DFT results

HSE06 gives K<sub>i</sub> in BeK<sub>4</sub>P<sub>2</sub> [R-3m, rhombohedral] a charge-state transition level (0/+) referenced to the VBM of 1.81 eV and a donor ionization energy (0/+) of 0.08 eV.